BaHgAsF (P4/nmm), (100) surface, 8.9 Å film / TM / ionization potential (IP) 3.4 eV
La2NiTiO6 (P21/c), (010) surface, 8.3 Å film / DFT-r2SCAN / ionization potential (IP) 5.4 eV
Cs2Cd2OSe2 (C2/m), (010) surface, 10.8 Å film / r2SCAN+D4 / ionization potential (IP) 4.6 eV
SbSeO (C2), sheet, 4 layers / r2SCAN+D3(BJ) / ionization potential (IP) 5.2 eV
PbClBr (Pnma), (1 1 0) face, film thickness 7.8 Å / DFT-HSE06 / ionization potential (IP) 7.4 eV
Na2CdTiO4 (I-4), (100) surface, 12.7 Å film / DFT-PBEsol / ionization potential (IP) 5.9 eV
arsenopyrite-type rhodium diphosphide (P2_1/c), (1 0 0) face, film thickness 15.8 Å / SCAN+rVV10 / ionization potential (IP) 5.4 eV
ilmenite NiTiO3 (R-3), (11-20) surface, 10.0 Å film / r2SCAN+rVV10 (remark: not the ground state) / ionization potential (IP) 6.6 eV
CdPb4S5 (Immm), (1 0 0) face, film thickness 4.1 Å / DFT-r2SCAN (remark: doubtful: the cells may differ in a second way, such as a distortion that only some of them made, so their differences needn't come from the stated change) / ionization potential (IP) 5.1 eV
TiCs2F4Cl2 (C2/m), (0 1 0) face, film thickness 3.4 Å / DFT (LDA) / ionization potential (IP) 6.9 eV
ScTiTaO6 (P42nm), (100) surface, 9.4 Å film / GAM / ionization potential (IP) 7.6 eV
Cs2RuCl6 (Fm-3m), (110) surface, 14.3 Å film / HISS / ionization potential (IP) 7.8 eV
Ga3In2AsSb4 (Imm2), (0 1 0) face, film thickness 6.6 Å / DFT-HSE06 / ionization potential (IP) 4.8 eV
H2Cd2O3, neutral O vacancy (6-fold site) in a sheet, 28-atom cell / DFT-r2SCAN / ionization potential (IP) 2.2 eV
lead cyanamide (Pnma), ultrathin sheet, layer count 2 / MS1 / ionization potential (IP) 4.5 eV
Sr4SbTe2Cl (I4/mmm), (1 0 0) face, film thickness 9.8 Å / DFT-HSE06 / ionization potential (IP) 3.9 eV
sodium monophosphide (P2_12_12_1), (0 0 1) face, film thickness 15.1 Å / DFT-HSE06 / ionization potential (IP) 2.8 eV
16H polytype of cadmium iodide (P6_3mc), ultrathin sheet, layer count 3 / HLE16 / ionization potential (IP) 8.1 eV
KP (P212121), (100) surface, 9.0 Å film / MS-PBEl / ionization potential (IP) 2.4 eV
Al5InAs6 (C2), (1 0 0) face, film thickness 12.2 Å / HSEsol / ionization potential (IP) 5.8 eV
Al4GaN5 (I4/m), (1 1 0) face, film thickness 4.6 Å / vdW-DF3-opt2 / ionization potential (IP) 5.4 eV
Ge5S2Se2Te (Cm), (0 1 0) face, film thickness 3.9 Å / SG4 / ionization potential (IP) 4.7 eV
MgBaH4 (Cmcm), (1 1 0) face, film thickness 11.8 Å / DFT-PBEsol / ionization potential (IP) 3.2 eV
Zn3Se2Te (I-4m2), (1 0 0) face, film thickness 8.2 Å / DFT-PBEsol / ionization potential (IP) 5.3 eV